Simulation summary

crystal & symmetry & system & method & remark & highest optical phonon frequency at Γ [1/cm] \\
\hline
AgTeF6 & Fm-3m & +2.4% biaxial strain in the (111) plane, other dimensions held & PBEsol & without LO-TO splitting & 437 \\